Relaxed structures from a DFT study of an N vacancy near the interface of Si3N4 on Si(111)

They can include metastable forms and reference structures, such as a clean host or a free molecule. Learned potentials proposed many of the starting structures, and made any amorphous part.

A periodic cell (H25N82Si172, charge +1), relaxed in r2SCAN:
279
Lattice="11.5491 0 0 0 13.3358 0 -0.9832 0.6514 26.3475" pbc="T T T"
Si 1.614 3.394 0.491
Si 7.425 6.522 0.472
Si 11.141 6.686 0.479
Si 3.618 6.926 0.569
Si 11.23 0.313 0.742
Si 5.272 3.6 0.73
Si 1.795 10.186 0.653
Si 5.692 10.213 0.717
Si 3.496 0.192 0.78
Si 9.329 10.241 0.925
Si 9.341 3.388 1.019
Si 7.498 0.185 1.161
Si 1.647 5.692 1.182
Si 11.327 9.004 1.263
Si 7.481 8.865 1.392
Si 3.694 9.103 1.449
Si 5.444 5.767 1.537
Si 1.582 12.397 1.496
Si 3.481 2.386 1.585
Si 7.26 2.477 1.62
Si 9.323 5.671 1.603
Si 5.472 12.411 1.551
Si 11.33 2.417 1.722
Si 9.442 12.42 1.808
Si 1.691 5.694 3.666
Si 11.348 9.018 3.717
Si 7.471 8.99 3.793
Si 3.659 9.061 3.808
Si 3.572 2.393 3.926
Si 9.371 5.718 3.938
Si 5.53 5.753 3.895
Si 1.652 12.399 3.866
Si 5.505 12.416 3.892
Si 7.402 2.423 3.953
Si 11.325 2.385 4.03
Si 9.448 12.392 4.086
Si 1.72 7.91 4.526
Si 3.586 4.625 4.638
Si 9.421 7.956 4.617
Si 3.593 11.276 4.61
Si 7.442 11.255 4.605
Si 5.502 1.292 4.719
Si 9.35 1.306 4.746
Si 7.436 4.63 4.715
Si 11.339 4.633 4.652
Si 5.545 7.962 4.671
Si 11.355 11.211 4.686
Si 1.688 1.258 4.751
Si 1.738 7.915 6.918
Si -0.222 4.612 7.016
Si 3.623 4.605 7.025
Si 9.415 7.946 6.979
Si 5.55 7.962 7.021
Si -0.2 11.27 7.022
Si 3.624 11.28 6.953
Si 7.444 11.284 6.979
Si 1.709 1.272 7.093
Si 5.542 1.293 7.067
Si 9.367 1.282 7.092
Si 7.472 4.621 7.055
Si -0.189 6.835 7.735
Si 1.726 10.145 7.712
Si 9.385 10.178 7.707
Si 1.688 3.513 7.845
Si 3.645 6.813 7.8
Si 7.469 6.848 7.78
Si 5.53 10.189 7.796
Si -0.233 13.512 7.836
Si 3.641 13.471 7.802
Si 5.566 3.517 7.87
Si 9.389 3.497 7.851
Si 7.436 13.496 7.873
Si 1.735 10.178 10.034
Si 9.392 10.178 10.027
Si -0.163 6.826 10.075
Si 7.465 6.836 10.124
Si 3.672 13.461 10.134
Si 1.693 3.518 10.219
Si 9.384 3.475 10.223
Si 3.688 6.786 10.171
Si 5.537 10.188 10.158
Si -0.217 13.545 10.203
Si 5.618 3.515 10.261
Si 7.439 13.493 10.271
Si -0.208 9.078 10.701
Si 3.657 2.359 10.826
Si 9.422 5.746 10.796
Si 3.603 9.024 10.835
Si 7.487 9.067 10.831
Si 1.732 12.391 10.869
Si 9.409 12.365 10.872
Si 1.743 5.755 10.994
Si -0.241 2.44 11.089
Si 5.615 5.728 11.123
Si 5.515 12.358 11.112
Si 7.493 2.357 11.191
Si -0.217 9.08 12.988
Si 3.656 2.345 13.121
Si 9.471 5.804 13.095
Si 3.53 9.04 13.148
Si 7.456 9.072 13.149
Si 9.42 12.329 13.189
Si 1.715 12.444 13.204
Si 1.88 5.805 13.38
Si -0.251 2.549 13.513
Si 5.452 12.296 13.55
Si 5.717 5.748 13.588
Si 7.555 2.325 13.695
Si 9.427 8.028 13.836
Si -0.16 11.25 13.879
Si 1.704 1.356 14.006
Si 5.493 8.099 14.011
Si 7.502 11.231 14.027
Si 3.747 4.473 14.082
Si -0.152 5.021 14.146
Si 1.582 8.054 14.065
Si 3.422 11.118 14.175
Si 9.576 1.045 14.278
Si 5.345 1.188 14.33
Si 7.822 4.7 14.361
H 7.693 11.034 15.5
N 9.709 8.177 15.573
N 5.429 8.728 15.626
N 0.153 11.204 15.627
N 1.937 1.462 15.725
N 3.567 3.865 15.688
N -0.525 5.853 15.754
N 1.07 8.411 15.793
N 3.01 10.452 15.815
H 6.78 2.454 15.855
H 9.433 9.097 15.907
N 9.876 13.587 15.856
N 4.74 1.163 16.056
H 10.709 3.06 16.243
H 6.212 8.448 16.213
Si 3.336 2.221 16.298
Si 9.523 5.096 16.274
Si -0.381 7.578 16.285
Si 1.34 10.092 16.321
H 1.533 0.766 16.356
Si 4.315 9.572 16.622
N 9.914 3.464 16.725
Si -0.566 12.387 16.655
N 6.965 2.334 16.852
N 7.046 13.024 17.25
Si 8.782 13.349 17.183
Si 3.888 4.41 17.288
Si 5.877 1.077 17.37
H 3.181 7.654 17.497
H 8.21 8.347 17.511
N 5.49 4.769 17.632
H 3.489 12.378 17.554
Si 6.74 3.773 17.686
H 1.842 5.403 17.734
N 9.055 5.94 17.693
N 5.224 10.572 17.676
N 9.685 11.929 17.681
N 0.664 13.04 17.725
N 3.661 8.504 17.779
N 3.246 2.862 17.885
N 2.799 5.516 18.05
N 10.849 8.052 18.031
N 0.971 10.372 18.021
Si 6.607 11.516 18.035
H 0.353 0.565 18.169
Si 9.54 2.791 18.233
Si 9.174 7.532 18.223
N 9.31 1.114 18.387
H 8.784 5.284 18.413
N 3.208 12.136 18.5
N 7.84 10.408 18.554
Si 1.546 11.91 18.715
N 8.059 3.667 18.752
N 5.104 1.435 19.022
H 0.008 3.712 19.035
Si 0.07 9.287 19.031
Si 4.449 11.148 19.174
Si 9.249 11.228 19.152
N -0.687 3.033 19.322
Si 4.424 8.37 19.294
N 6.118 8.117 19.36
H 7.301 1.078 19.538
Si 3.71 2.545 19.466
N 5.869 12.09 19.466
Si 7.343 9.256 19.667
Si 3.021 5.572 19.758
Si 8.671 0.699 19.924
H 1.648 1.572 19.946
N 8.456 7.726 19.908
N 10.328 10.125 19.993
N 3.69 7.108 20.132
Si 5.566 13.586 20.185
N 4.011 4.148 20.285
Si 7.736 4.206 20.338
N 6.54 5.417 20.336
N 1.173 8.983 20.349
N 4.123 9.806 20.261
N 8.612 12.361 20.314
N 1.501 11.958 20.446
N 2.407 1.962 20.499
N 1.498 6.11 20.548
Si 6.809 7.019 20.471
H 9.132 7.781 20.674
Si 2.193 7.681 20.838
Si 10.358 3.224 20.937
N 9.252 4.578 20.966
N 9.148 1.875 21.114
N 7.215 9.936 21.206
N 6.712 3.245 21.319
Si 5.43 4.423 21.273
N 4.368 12.952 21.28
Si 1.355 10.474 21.369
N 6.569 0.658 21.567
Si 2.765 12.495 21.634
Si 7.754 11.556 21.716
N 0.288 3.917 21.762
Si 10.207 10.074 21.784
Si 0.639 5.574 21.914
Si 7.603 1.959 21.997
Si 3.771 9.637 22.039
N 6.536 7.364 22.145
Si 2.065 1.94 22.222
N 2.736 10.918 22.338
N 2.734 8.244 22.378
N 10.7 6.212 22.549
Si 6.617 8.984 22.548
N 0.145 10.418 22.511
Si 9.42 5.051 22.573
N 9.132 11.166 22.593
Si 5.494 13.139 22.582
N 9.602 8.694 22.771
N 2.419 13.661 22.782
N 5.135 5.024 22.898
N 6.543 11.896 23.006
H 2.599 5.478 23.096
N 5.089 9.558 23.06
N 0.592 1.921 23.188
N 3.332 2.688 23.241
N 8.028 5.504 23.344
N 1.677 5.872 23.286
N 9.938 3.631 23.438
Si 6.438 6.131 23.409
Si 0.082 3.522 23.484
N 7.826 1.888 23.681
Si 10.478 7.482 23.674
Si 1.973 7.535 23.783
Si 8.913 9.933 23.8
Si 3.3 1.07 24.038
Si 4.37 3.855 24.023
N 4.967 13.911 24.018
N 0.428 8.209 24.144
N 7.295 9.542 24.084
Si 5.95 10.66 24.075
Si 0.204 9.95 24.179
Si 6.36 1.533 24.572
Si 9.123 2.674 24.612
Si 0.588 1.715 24.904
N 5.611 2.999 24.857
N 10.185 10.183 24.906
Si 8.334 5.707 25.029
H 3.92 7.938 24.964
H 2.058 11.177 24.971
N 9.67 6.877 25.143
N 0.636 3.492 25.156
H 6.288 3.674 25.209
N 6.713 6.467 25.167
N 2.969 7.648 25.172
H 4.959 12.265 25.227
H 3.305 5.526 25.347
N 1.149 10.839 25.261
H 10.15 11.111 25.31
N 2.166 1 25.388
N 10.354 1.472 25.36
N 3.843 4.67 25.417
N 5.059 11.26 25.376
N 8.519 4.036 25.615
H 7.681 13.342 25.609
H 8.151 11.287 25.836
N 7.073 0.771 25.872

A periodic cell (H25N82Si172, charge -1), relaxed in r2SCAN:
279
Lattice="11.5491 0 0 0 13.3358 0 -0.9832 0.6514 26.3475" pbc="T T T"
Si 1.603 3.4 0.485
Si 7.416 6.519 0.451
Si 11.129 6.687 0.463
Si 3.605 6.927 0.562
Si 1.785 10.186 0.65
Si 11.221 0.321 0.735
Si 5.265 3.606 0.709
Si 5.685 10.216 0.71
Si 3.486 0.199 0.781
Si 9.32 10.248 0.924
Si 9.332 3.394 1.012
Si 7.493 0.195 1.15
Si 1.635 5.697 1.18
Si 11.315 9.005 1.262
Si 7.474 8.867 1.394
Si 3.686 9.106 1.446
Si 5.437 5.771 1.528
Si 1.572 12.4 1.495
Si 5.468 12.417 1.546
Si 3.475 2.395 1.58
Si 7.252 2.485 1.62
Si 9.312 5.676 1.596
Si 11.32 2.423 1.721
Si 9.434 12.429 1.808
Si 1.683 5.705 3.666
Si 11.335 9.025 3.718
Si 7.462 8.999 3.799
Si 3.651 9.066 3.805
Si 3.566 2.405 3.925
Si 9.362 5.728 3.936
Si 5.524 5.764 3.89
Si 1.643 12.405 3.868
Si 5.499 12.426 3.891
Si 7.393 2.434 3.956
Si 11.317 2.398 4.031
Si 9.44 12.407 4.089
Si 1.711 7.921 4.526
Si 3.58 4.638 4.642
Si 9.411 7.964 4.63
Si 3.588 11.282 4.614
Si 7.436 11.267 4.615
Si 5.494 1.302 4.725
Si 7.428 4.642 4.723
Si 11.331 4.645 4.66
Si 5.538 7.971 4.677
Si 11.345 11.219 4.691
Si 1.681 1.268 4.751
Si 9.342 1.321 4.758
Si 1.729 7.923 6.92
Si -0.231 4.624 7.026
Si 3.619 4.617 7.031
Si 5.546 7.969 7.028
Si 9.405 7.95 6.995
Si -0.208 11.279 7.03
Si 3.621 11.287 6.961
Si 7.439 11.299 6.994
Si 1.702 1.284 7.095
Si 5.536 1.31 7.077
Si 9.359 1.304 7.108
Si 7.466 4.634 7.067
Si 1.72 10.151 7.717
Si 9.378 10.185 7.723
Si -0.196 6.845 7.757
Si 3.638 6.826 7.811
Si 7.459 6.854 7.811
Si 5.528 10.197 7.809
Si -0.241 13.522 7.842
Si 3.636 13.482 7.807
Si 1.684 3.526 7.85
Si 5.561 3.533 7.889
Si 9.383 3.52 7.881
Si 7.429 13.513 7.893
Si 1.728 10.179 10.04
Si 9.384 10.182 10.047
Si -0.185 6.824 10.097
Si 3.667 13.472 10.141
Si 1.691 3.53 10.225
Si 3.699 6.789 10.184
Si 7.457 6.83 10.158
Si 5.542 10.199 10.175
Si -0.226 13.559 10.211
Si 5.62 3.531 10.286
Si 9.384 3.519 10.258
Si 7.437 13.523 10.297
Si -0.213 9.08 10.718
Si 3.656 2.369 10.839
Si 3.604 9.032 10.839
Si 9.409 5.78 10.894
Si 7.484 9.062 10.862
Si 1.724 12.396 10.866
Si 9.402 12.374 10.885
Si 1.74 5.771 10.991
Si -0.241 2.455 11.103
Si 5.513 12.374 11.124
Si 7.501 2.391 11.234
Si 5.61 5.732 11.186
Si -0.24 9.069 13.006
Si 3.64 2.35 13.134
Si 9.326 5.722 13.24
Si 7.455 9.048 13.185
Si 3.542 9.052 13.152
Si 9.408 12.343 13.205
Si 1.702 12.436 13.199
Si 1.833 5.816 13.368
Si -0.259 2.572 13.523
Si 5.447 12.326 13.563
Si 7.529 2.372 13.742
Si 5.691 5.687 13.665
Si 9.427 7.976 13.87
Si -0.175 11.248 13.884
Si 1.684 1.347 13.995
Si 5.476 8.06 14.02
Si 7.489 11.227 14.027
Si 3.674 4.48 14.095
Si 1.592 8.078 14.06
Si -0.186 5.055 14.18
Si 3.43 11.133 14.169
Si 9.554 1.07 14.285
Si 5.345 1.221 14.361
Si 7.778 4.636 14.756
H 7.682 11.05 15.501
N 9.781 8.164 15.593
N 5.419 8.728 15.627
N 0.16 11.239 15.63
N 1.924 1.414 15.714
N 3.475 3.847 15.689
N -0.29 5.886 15.835
N 1.121 8.468 15.788
N 3.03 10.495 15.82
H 7.109 2.042 15.861
H 9.511 9.087 15.923
N 9.854 13.598 15.86
N 4.736 1.198 16.083
H 6.19 8.429 16.222
H 1.53 0.706 16.336
Si 3.295 2.209 16.31
H 10.88 2.995 16.301
Si 9.749 5.079 16.278
Si -0.29 7.591 16.304
Si 1.359 10.136 16.318
Si 4.315 9.582 16.623
N 10.083 3.429 16.749
Si -0.581 12.412 16.661
N 7.089 2.203 16.868
Si 6.933 3.913 17.181
Si 8.755 13.37 17.192
Si 3.908 4.375 17.28
N 7.029 12.996 17.271
Si 5.884 1.104 17.398
H 3.192 7.652 17.488
H 8.238 8.296 17.506
N 5.504 4.61 17.586
H 3.505 12.404 17.582
H 1.876 5.43 17.683
N 9.243 5.916 17.705
N 5.222 10.563 17.695
N 9.674 11.932 17.674
N 0.654 13.055 17.739
N 3.655 8.509 17.778
N 3.185 2.838 17.895
N 2.825 5.507 18.036
N -0.656 8.085 18.037
N 0.989 10.399 18.024
Si 6.607 11.504 18.053
H 0.369 0.594 18.172
Si 9.559 2.786 18.218
Si 9.236 7.506 18.208
H 8.795 5.249 18.335
N 9.34 1.098 18.407
N 3.214 12.145 18.52
N 8.095 3.712 18.595
N 7.847 10.392 18.551
Si 1.547 11.934 18.722
N 5.082 1.414 19.032
Si 0.089 9.311 19.027
H -0.003 3.709 19.051
Si 9.248 11.228 19.14
Si 4.448 11.142 19.184
N -0.658 2.988 19.334
Si 4.426 8.365 19.288
N 6.122 8.114 19.35
H 7.303 1.07 19.544
Si 3.707 2.53 19.453
N 5.874 12.065 19.5
Si 3.025 5.564 19.736
Si 7.361 9.236 19.657
Si 8.679 0.69 19.921
H 1.543 1.878 19.931
N 8.468 7.713 19.894
N 10.337 10.138 19.992
N 3.689 7.105 20.126
Si 7.711 4.176 20.173
Si 5.562 13.579 20.187
N 3.998 4.142 20.276
N 6.531 5.41 20.284
N 4.12 9.796 20.266
N 8.605 12.351 20.311
Si 6.817 7.002 20.442
N 1.18 8.992 20.353
N 2.386 1.938 20.5
N 1.495 6.11 20.535
N 1.498 11.959 20.455
H 9.133 7.76 20.67
Si 2.192 7.676 20.826
Si 10.335 3.207 20.918
N 9.207 4.538 20.925
N 9.152 1.849 21.125
N 6.712 3.226 21.226
Si 5.441 4.409 21.22
N 7.219 9.919 21.2
N 4.357 12.961 21.289
Si 1.355 10.476 21.371
N 6.564 0.651 21.575
Si 2.757 12.498 21.634
Si 7.741 11.548 21.699
N 0.267 3.917 21.751
Si 10.201 10.084 21.774
Si 0.617 5.573 21.886
Si 7.593 1.97 21.965
Si 3.764 9.628 22.034
N 6.534 7.349 22.122
Si 2.058 1.927 22.215
N 2.736 10.915 22.342
N 2.727 8.233 22.375
Si 9.391 5.035 22.519
N 10.669 6.211 22.508
Si 6.614 8.968 22.533
N 0.139 10.421 22.511
N 9.119 11.168 22.59
Si 5.488 13.135 22.584
N 9.595 8.697 22.759
N 2.411 13.653 22.796
N 5.147 4.996 22.867
N 6.527 11.88 22.998
H 2.559 5.454 23.091
N 5.083 9.535 23.056
N 0.588 1.928 23.186
N 3.327 2.678 23.242
N 8.021 5.495 23.326
N 1.644 5.865 23.275
N 9.929 3.643 23.432
Si 6.431 6.116 23.378
Si 0.071 3.529 23.47
Si 10.461 7.473 23.646
N 7.805 1.916 23.661
Si 1.955 7.524 23.769
Si 8.903 9.929 23.788
Si 3.295 1.07 24.04
Si 4.37 3.852 24.002
N 4.963 13.905 24.026
N 0.411 8.199 24.129
N 7.288 9.529 24.076
Si 5.942 10.643 24.064
Si 0.189 9.94 24.171
Si 6.354 1.54 24.561
Si 9.108 2.684 24.596
Si 0.58 1.726 24.899
N 5.595 2.997 24.866
N 10.172 10.176 24.901
Si 8.326 5.704 25.005
H 3.899 7.931 24.951
H 2.045 11.162 24.962
N 6.705 6.462 25.147
N 9.661 6.874 25.126
N 0.624 3.499 25.151
H 6.275 3.674 25.209
N 2.949 7.64 25.163
H 4.955 12.254 25.21
H 3.317 5.544 25.323
N 1.137 10.826 25.258
H 10.139 11.105 25.304
N 2.156 1.007 25.391
N 10.342 1.479 25.354
N 3.844 4.681 25.394
N 5.056 11.249 25.368
N 8.508 4.041 25.609
H 7.682 13.353 25.603
H 8.141 11.292 25.836
N 7.081 0.789 25.864

A periodic cell (H25N82Si172, net moment 1 μB), relaxed in r2SCAN:
279
Lattice="11.5491 0 0 0 13.3358 0 -0.9832 0.6514 26.3475" pbc="T T T"
Si 7.408 6.502 0.438
Si 1.591 3.396 0.486
Si 11.118 6.68 0.453
Si 3.594 6.922 0.562
Si 11.2 0.317 0.713
Si 5.256 3.6 0.676
Si 1.778 10.176 0.655
Si 5.676 10.211 0.707
Si 3.466 0.191 0.769
Si 9.3 10.232 0.923
Si 9.32 3.393 0.994
Si 7.48 0.186 1.126
Si 1.622 5.69 1.181
Si 11.3 8.993 1.234
Si 7.458 8.847 1.387
Si 5.428 5.757 1.52
Si 3.676 9.093 1.464
Si 1.554 12.392 1.49
Si 5.451 12.408 1.541
Si 3.47 2.388 1.564
Si 7.239 2.476 1.6
Si 9.304 5.668 1.595
Si 11.305 2.413 1.712
Si 9.417 12.417 1.793
Si 1.647 5.667 3.665
Si 11.301 8.976 3.697
Si 3.613 9.021 3.825
Si 7.428 8.955 3.791
Si 3.54 2.368 3.906
Si 7.364 2.398 3.936
Si 5.491 5.725 3.881
Si 9.328 5.692 3.929
Si 1.611 12.364 3.863
Si 5.467 12.384 3.885
Si 11.283 2.361 4.02
Si 9.407 12.368 4.075
Si 1.663 7.873 4.549
Si 3.548 4.598 4.631
Si 9.379 7.923 4.63
Si 3.557 11.24 4.625
Si 7.407 11.219 4.603
Si 1.654 1.231 4.736
Si 5.468 1.262 4.709
Si 9.309 1.283 4.748
Si 7.396 4.602 4.714
Si 11.295 4.608 4.661
Si 5.508 7.926 4.688
Si 11.311 11.164 4.668
Si 3.567 4.558 7.015
Si 11.265 4.569 7.029
Si 1.654 7.848 6.951
Si 5.493 7.904 7.043
Si 9.351 7.887 6.996
Si -0.256 11.196 7.003
Si 3.578 11.215 6.975
Si 7.4 11.226 6.978
Si 1.659 1.224 7.078
Si 5.493 1.244 7.056
Si 9.316 1.247 7.095
Si 7.415 4.576 7.056
Si 1.668 10.081 7.733
Si 9.334 10.114 7.736
Si 1.636 3.467 7.844
Si -0.278 6.773 7.816
Si 3.576 6.761 7.818
Si 7.414 6.792 7.823
Si 5.499 10.129 7.827
Si -0.284 13.435 7.787
Si 3.595 13.42 7.796
Si 5.508 3.468 7.866
Si 9.329 3.465 7.882
Si 7.391 13.44 7.862
Si 1.669 10.091 10.06
Si 9.33 10.093 10.064
Si -0.276 13.431 10.133
Si 3.619 13.396 10.124
Si 1.624 3.464 10.213
Si -0.295 6.731 10.181
Si 3.583 6.712 10.187
Si 7.385 6.752 10.176
Si 5.51 10.109 10.197
Si 7.386 13.42 10.249
Si 9.306 3.43 10.262
Si 5.543 3.451 10.251
Si 3.588 2.295 10.827
Si -0.273 8.998 10.78
Si 3.562 8.958 10.848
Si 1.681 12.316 10.848
Si 7.456 8.97 10.932
Si 9.354 12.289 10.882
Si -0.298 2.301 10.982
Si 9.285 5.668 11.025
Si 1.647 5.691 11.069
Si 5.508 5.662 11.134
Si 5.472 12.299 11.11
Si 7.417 2.276 11.171
Si 3.586 2.291 13.118
Si -0.257 9.01 13.079
Si 3.529 8.981 13.155
Si 9.349 12.243 13.204
Si 1.686 12.356 13.176
Si -0.332 2.308 13.34
Si 7.479 8.934 13.279
Si 9.207 5.596 13.393
Si 1.604 5.71 13.467
Si 5.423 12.257 13.534
Si 7.408 2.236 13.639
Si 5.516 5.645 13.579
Si -0.197 11.222 13.914
Si 1.674 1.257 13.989
Si -0.37 4.565 14.039
Si 9.481 7.848 14.017
Si 3.538 4.43 14.086
Si 1.603 8.032 14.109
Si 5.457 8.016 14.062
Si 7.455 11.14 14.058
Si 3.433 11.089 14.158
Si 9.477 0.97 14.257
Si 5.294 1.148 14.355
Si 7.411 4.478 14.574
H 7.642 11.035 15.535
N 0.166 11.288 15.649
N 1.93 1.397 15.695
N 3.491 3.827 15.682
N 10.022 8.115 15.744
N 5.374 8.684 15.662
H 7.157 1.984 15.83
N 1.283 8.615 15.792
H 10.126 9.133 15.813
N 3.088 10.606 15.841
N 9.842 13.626 15.859
N 4.752 1.194 16.079
Si 3.3 2.203 16.313
H -0.543 2.7 16.33
Si 10.756 5.015 16.317
H 6.092 8.325 16.291
H 1.516 0.729 16.353
Si 1.426 10.259 16.354
N 0.55 6.004 16.543
Si 0.187 7.598 16.583
Si 4.324 9.623 16.658
Si -0.579 12.458 16.693
N 7.156 2.172 16.832
N 10.406 3.381 16.783
Si 7.017 3.884 17.105
N 9.433 5.913 17.06
Si 8.753 13.424 17.213
Si 3.959 4.374 17.27
N 7.044 13.004 17.291
Si 5.909 1.107 17.401
Si 9.388 7.581 17.383
H 8.054 8.154 17.442
N 5.584 4.561 17.489
H 3.251 7.68 17.5
H 2.021 5.642 17.571
H 3.531 12.459 17.606
H 8.881 5.341 17.698
N 5.239 10.601 17.71
N 9.681 11.988 17.699
N 3.636 8.569 17.807
N 0.668 13.117 17.751
N 3.212 2.841 17.886
N 2.942 5.53 18.03
N -0.617 8.215 18.036
N 1.011 10.475 18.049
Si 6.638 11.504 18.089
H 0.371 0.65 18.19
Si 9.676 2.842 18.222
N 9.369 1.161 18.408
N 8.219 3.849 18.474
N 3.237 12.2 18.543
N 7.884 10.384 18.554
Si 1.568 11.999 18.751
N 5.107 1.433 19.02
H 0.102 3.688 19.134
Si 0.081 9.392 19.072
Si 4.465 11.18 19.209
Si 9.251 11.259 19.159
Si 4.441 8.413 19.313
N -0.595 2.998 19.39
N 6.114 8.162 19.351
Si 3.724 2.553 19.453
N 5.901 12.087 19.523
H 7.339 1.122 19.559
Si 3.06 5.603 19.724
Si 7.438 9.197 19.675
Si 8.713 0.729 19.928
H 1.559 1.892 19.922
N 8.392 7.723 19.945
N 10.353 10.209 20.024
Si 7.765 4.269 20.081
N 3.692 7.151 20.141
N 6.544 5.453 20.247
Si 5.569 13.605 20.191
N 4.032 4.161 20.251
N 4.11 9.844 20.283
N 8.605 12.389 20.317
Si 6.847 7.047 20.439
N 1.185 9.038 20.37
N 2.399 1.968 20.494
N 1.512 6.137 20.53
N 1.5 12.003 20.476
H 9.168 7.71 20.595
Si 2.195 7.71 20.831
N 9.244 4.567 20.898
Si 10.356 3.225 20.956
N 9.185 1.867 21.144
N 6.778 3.262 21.122
Si 5.489 4.425 21.174
N 7.223 9.954 21.205
N 4.359 12.985 21.287
Si 1.355 10.515 21.394
N 6.543 0.711 21.579
Si 2.761 12.529 21.644
Si 7.742 11.563 21.704
N 0.299 3.946 21.769
Si 10.199 10.116 21.796
Si 7.603 2.015 21.932
Si 0.633 5.606 21.881
Si 3.763 9.667 22.045
N 6.479 7.372 22.136
Si 2.054 1.96 22.208
N 2.72 8.272 22.388
N 2.735 10.953 22.364
Si 9.395 5.075 22.491
N 10.681 6.24 22.508
Si 6.611 8.992 22.528
N 0.139 10.453 22.534
N 9.12 11.203 22.61
Si 5.488 13.167 22.583
N 5.178 4.976 22.84
N 9.602 8.733 22.789
N 2.404 13.688 22.793
N 6.535 11.923 23.01
H 2.569 5.493 23.088
N 5.084 9.577 23.06
N 0.58 1.952 23.183
N 3.318 2.703 23.244
N 8.022 5.524 23.304
N 1.651 5.896 23.28
N 9.931 3.674 23.413
Si 6.424 6.136 23.355
Si 0.077 3.561 23.474
N 7.788 1.965 23.641
Si 10.462 7.497 23.647
Si 1.954 7.556 23.773
Si 8.899 9.961 23.804
N 4.953 0.593 24.03
Si 3.288 1.096 24.036
Si 4.378 3.869 23.979
N 7.284 9.556 24.087
Si 5.945 10.674 24.062
N 0.407 8.219 24.154
Si 0.182 9.959 24.184
Si 6.348 1.563 24.548
Si 9.101 2.709 24.568
Si 0.567 1.735 24.887
N 5.584 3.015 24.882
N 10.169 10.218 24.927
Si 8.323 5.716 24.979
H 3.894 7.963 24.966
H 2.047 11.174 24.976
N 6.7 6.457 25.143
N 9.656 6.879 25.125
N 0.613 3.509 25.159
H 6.275 3.698 25.192
N 2.946 7.659 25.174
H 4.925 12.266 25.218
N 10.329 1.489 25.342
H 3.304 5.559 25.305
N 1.143 10.83 25.276
H 10.146 11.164 25.292
N 2.14 1.016 25.387
N 3.841 4.702 25.372
N 5.054 11.265 25.378
N 8.509 4.057 25.597
H 7.655 13.345 25.571
N 7.079 0.796 25.845
H 8.107 11.281 25.841
